Simulation summary

Compound, Space group, Functional, Shortest Cr–Pd distance [Å], Closest Pd–Pd contact distance [Å]
Cr3Pd13 intermetallic, No. 38, r2SCAN meta-GGA, 2.69, 2.70